Calculated properties

N adatom on fcc Cu(111), one per surface cell (surface area per cell: 89 Å²) was studied in r2SCAN + Boltzmann transport (remark: this method missed its lab check), where its 1 - p (0 for a specular surface) equals 0.548, its one surface's contribution to (ρ − ρ0)d in a thick film equals 6.39 μΩ cm nm, its diffuse surface scattering cross section per defect equals 30.9 Å² and its excess ρ·t over the clean surface for a normalized defect density of 1 nm⁻² equals 3.60 μΩ cm nm.
Within r2SCAN + Boltzmann transport, S adatom on fcc Ir(100), one per surface cell (surface area per cell: 118 Å²) (remark: this method missed its lab check) is found to have a 1 - p (0 for a specular surface) of 0.450, a one surface's contribution to (ρ − ρ0)d in a thick film of 3.34 μΩ cm nm, a diffuse surface scattering cross section per defect of 21.7 Å² and an excess ρ·t over the clean surface for a normalized defect density of 1 nm⁻² of 1.61 μΩ cm nm.